Computed values

rhombohedral Ba3MnPuS6 (space group R-3c, no. 167) / r2SCAN+rVV10 / atomic volume 25.8 Å3/atom
monoclinic AgAl4Ga (space group P2/c, no. 13) / r2SCAN / plasma energy ħω_p 8.01 eV / root mean square (RMS) electron velocity on the Fermi surface 11.0 ×10⁵ m/s / ρλ 9.06 ×10⁻¹⁶ Ω m² / lowest plasma frequency ωp 7.16 eV / largest principal plasma frequency 8.47 eV / resistivity–mean free path product along the best axis 8.28 ×10⁻¹⁶ Ω m²
monoclinic AlGa3Sc6 (space group P2_1/m, no. 11) / r2SCAN / 3p orbital population per Al atom (occupied states) 2.6 / EF-referenced center of mass of the occupied Al 3p partial DOS -2.12 eV
orthorhombic As3ClO6Pb2 (space group Pnma, no. 62) / r2SCAN shifted to the HSE06 gap + spin-orbit coupling / direct absorption edge (α = 1 μm⁻¹) 4.30 eV / calculated offset of the absorption onset above the band gap 0.05 eV / direct absorption edge (α = 10 μm⁻¹) 4.72 eV / direct optical absorption coefficient α at λ = 589 nm 0.00 per μm / η_max of an ideal 0.5 μm thick solar cell (direct transitions only) 0.0 %